[PBE] ordered In0.2Ga0.8Sb(11-20) surface (R3m, No. 160), 6.7 Å thick film: ionization potential (IP) = 4.60 eV
[HSE06] GeSi2(100) surface (C2/m, No. 12), 17.5 Å film with H-terminated surfaces: ionization potential (IP) = 4.93 eV